Computed values

Formula	Symmetry	System	Functional	Remark	Result
unsupported 6-cation-layer (001) slab cleaved from ferroelectric o-Hf0.5Zr0.5O2 (Pca21)	-	polar axis c, Hf and Zr in alternate planes, at -3% biaxial strain, with 1 × (OH⁻ added on the positive face and H⁺ added on the negative face) per 25 Å² cell	HSE06 on r²SCAN+rVV10 geometries	not checked against measurements; sensitive to the arrangement of H; the k-mesh can miss a band edge	electron affinity E_vac − EC (bulk EC, surface with positive bound polarization charge) 1.76 eV; bulk-referenced electron affinity (negative polarization face) 2.35 eV
zirconium orthosilicate (ZrSiO4)	I41/amd, no. 141	O monovacancy, charge -1, spin 1/2, about Cs symmetry, nucleus: O with 1 Si at 1.61 Å and 2 Zr at 2.21 to 2.26 Å, 2.26 Å from the atom with the most spin	DD-PBE0 on HSE06 geometries	-	isotropic hyperfine parameter a for ¹⁷O 4.07 MHz; ¹⁷O anisotropic hfi parameter (A∥ − a)/2 -1.12 MHz; ∫(ρ↑ − ρ↓) dV over the atom's Voronoi cell 0.024 electrons
organosilica glass (SiCOH) with Si:CH3 = 3:2 (model composition Si27C18O45H54)	-	reaction Si-O + HCl → Si-Cl + H-O of one molecule with one Si-O bond, on average for 3 bonds taken as representative	r²SCAN+rVV10	this method missed its lab check on reaction energies; the glass is a bond-switching model	ΔEr with respect to the isolated gas molecule and the empty glass host (exothermic if < 0) 0.43 eV
gaseous MoCl(OEt)⁻	-	sextet, anion of: chloro(ethoxo)molybdenum	ωB97X-D3(BJ)	-	ZPE 1.890 eV
amorphous Ga-Zn oxide (Ga:Zn = 2:1)	-	O atom (neighbours Ga at 1.80 Å (which has 4 O), Ga at 1.85 Å (4 O), Zn at 2.00 Å (4 O); 3.36 Å from the defect) at an O vacancy (charge +2; the missing O was bonded to 2 Ga and 1 Zn; nearest metals Zn at 2.6 Å, Ga at 2.9 Å, Ga at 3.0 Å, Ga at 3.1 Å and Ga at 3.2 Å)	HSE06 on r²SCAN geometries	such values missed their lab check; a learned potential made the glass	electric quadrupole coupling constant C_Q of the O-17 nucleus 3.80 MHz; asymmetry parameter η of the electric field gradient tensor 0.79
amorphous Si28B6P4O75 (BPSG, 3 B : 2 P : 14 Si)	-	reaction Si-O + H2O → Si-OH + H-O of one molecule with one Si-O bond, on average for 3 bonds taken as representative	PBE0-D3(BJ) on r²SCAN+rVV10 geometries	barely checked against measurements; the glass is a bond-switching model; probably about 0.2 eV too low, to judge by coupled cluster on molecules; at some sites a higher saddle may lie on the way	transition-state energy relative to the gas-phase molecule and pristine glass 1.38 eV
Ca-doped polar orthorhombic Hf0.5Zr0.5O2 (Pca2₁) with Ca on 3.12% of cation sites and charge-compensating vacancies on 1.56% of O sites	-	coherent with the (111) plane of the polar phase at -1% biaxial strain, in its own most stable orientation, one SQS supercell (Zr16Hf15CaO63)	DFT-LDA	not checked against measurements	film energy relative to the polar orthorhombic phase (Pca2_1) film 0.0 meV per formula unit
gas-phase dissociation Rh(C5Me5) → Rh + C5Me5	-	-	ωB97M-V//ωB97X-D3(BJ)	not checked against measurements; a ground state's spin is unsure; an atom's spin-orbit lowering may be too small	bond strength (BDE, 0 K) 3.06 eV